DFT results

Formula  System  Method  Remark  Result
amorphous SiO2 with 4.1 OH per nm²  bis(ethylbenzene)molybdenum adsorbed on a full inhibitor layer of butylphosphonic acid (bound by BuPO3H2 + OH* → PC4H10O3* + H2O; 3.4 per nm²), less one molecule per cell,, 1.45 nm² cell  transition-state theory on rev-vdW-DF2//r2SCAN+rVV10  not checked against measurements; a better pose may have been missed; one patch of a glass that a learned potential made; the slab has a lower form; with estimated vibrations  Arrhenius activation energy of molecular desorption at 250 °C 0.72 eV; lg(k_des/s⁻¹), molecular desorption, T = 150 °C 9.8; lg(k_des/s⁻¹), molecular desorption, T = 250 °C 11.5; lg(k_des/s⁻¹), molecular desorption, T = 350 °C 12.6
clean ruthenium (0001) surface  hexafluoroacetylacetone (enol) adsorbed, lateral cell area: 1.01 nm²  transition-state theory on r2SCAN+rVV10  -  Arrhenius activation energy of molecular desorption at 250 °C 2.80 eV; log10(A_des / s⁻¹) for molecular desorption at 250 °C 19.9; lg(k_des/s⁻¹), molecular desorption, T = 150 °C -13.5; lg(k_des/s⁻¹), molecular desorption, T = 250 °C -7.1; lg(k_des/s⁻¹), molecular desorption, T = 350 °C -2.8; lg(k_des/s⁻¹), molecular desorption, T = 450 °C 0.3